Computed values

1. Ta3SnC2 (space group P63/mmc): r²SCAN cell volume per atom 14.0 Å³ per atom
2. CsCe2NiS5 (space group Immm): r²SCAN cell volume per atom 24.3 Å³ per atom
3. CaLa2Au6 (space group P6/mmm): r²SCAN cell volume per atom 23.9 Å³ per atom
4. BaAuSe3 (space group P21/m): r2SCAN+rVV10 cell volume per atom 30.5 Å³ per atom
5. TaNb2Se4S2 (space group Cm): r2SCAN+rVV10 cell volume per atom 21.5 Å³ per atom
6. ZrCrAl5 (space group P4/mmm): r²SCAN cell volume per atom 17.2 Å³ per atom
7. ScZrCo2 (space group P4/mmm): r²SCAN cell volume per atom 16.1 Å³ per atom
8. Fr3Ca2H7 (space group I4/mmm): r²SCAN cell volume per atom 22.5 Å³ per atom
9. Y2ZrNbN4 (space group P2/m): r²SCAN cell volume per atom 12.7 Å³ per atom
10. HSO3F (fluorosulphuric acid) (space group P212121): r2SCAN+rVV10 cell volume per atom 11.8 Å³ per atom
11. Ca2NiIrO6 (space group C2/m): r2SCAN+U cell volume per atom 11.4 Å³ per atom
12. Nb5B2P (space group I4/mcm): r²SCAN cell volume per atom 13.9 Å³ per atom